Computed values

PET-OMat-S (machine-learned potential) run on RuCu₃Zn₄ in P4/mmm, point defect V(Ru)×, 32-atom cell, from the pure elements finished: defect formation enthalpy ΔH_f = 0.3 eV
DFT-r2SCAN run on CsNi₂F₆ in I4₁/amd, point defect V(F)×, 36-atom cell, from the pure elements finished: defect formation enthalpy ΔH_f = 2.8 eV
DFT (LDA) run on Y2AgZn4Al3 in P-4m2, neutral Al vacancy (4-fold site), 30-atom cell, from the pure elements (remark: doubtful: it includes the strain energy of another functional's geometry) finished: defect formation enthalpy ΔH_f = 1.8 eV
DFT (LDA) run on MgZn₅S₅Se in P3m1, point defect Zn(Mg)×, 48-atom cell, from the pure elements (remark: doubtful: it includes the strain energy of another functional's geometry) finished: defect formation enthalpy ΔH_f = 1.1 eV
DFT-PBEsol run on BaAl₂S₂Se₂ in Cccm, point defect Liᵢ×, 42-atom cell, from the pure elements finished: defect formation enthalpy ΔH_f = 0.7 eV
DFT-PBEsol run on La₂Pd₆Sn in P3̄, point defect Laᵢ×, 27-atom cell, from the pure elements finished: defect formation enthalpy ΔH_f = 2.6 eV
DFT-r2SCAN run on RhAg₇ in Fm3̄m, point defect Ag(Rh)×, 32-atom cell, Ag-rich finished: defect formation enthalpy ΔH_f = -0.1 eV
r2SCAN+rVV10 run on W₈Cr in I4/mmm, point defect V(W)× (14-fold site), 27-atom cell, W-rich (remark: doubtful) finished: defect formation enthalpy ΔH_f = 3.9 eV
DFT (LDA) run on Y₂Sn₃Sb in I4₁/amd, point defect V(Sn)× (12-fold site), 24-atom cell, from the pure elements (remark: doubtful: it includes the strain energy of another functional's geometry) finished: defect formation enthalpy ΔH_f = 2.0 eV
DFT-HSE06 run on V2Sn2S3Se5, neutral S vacancy (site 1 of 3) in a sheet, 36-atom cell, from the pure elements (remark: doubtful: it includes the strain energy of another functional's geometry) finished: defect formation enthalpy ΔH_f = -2.7 eV
PET-MAD-S 1.6 (machine-learned potential) run on Ca₂Mg₃Zn in P6₃/mmc, point defect Mg(Zn)×, 36-atom cell, from the pure elements finished: defect formation enthalpy ΔH_f = 0.2 eV
r2SCAN+rVV10+SOC run on Ta₃Pd₇Au₂ in I4/mmm, point defect V(Ta)× (next to 12 Pd), 24-atom cell, from the pure elements (remark: doubtful: it includes the strain energy of another functional's geometry) finished: defect formation enthalpy ΔH_f = 3.5 eV